Compound	System	Functional	Remark	Isotropic ³¹P hyperfine coupling constant [MHz]	³¹P anisotropic hyperfine coupling constant b (A∥ = a + 2b) [MHz]
GaP	vacancy–Te defect pair (V_Ga–Te_P), charge +1, spin 3/2, about C3v symmetry, nucleus: P with 4 Ga at 2.36 Å, 3.79 Å from the atom with the most spin, mean of 6 alike	PBEsol on HSE06 geometries	the ground state is unsure; not a gapped ground state in this method; the isotropic part lacks core polarization; in a test radical the isotropic part was over 25% off the all-electron value	9.26	6.53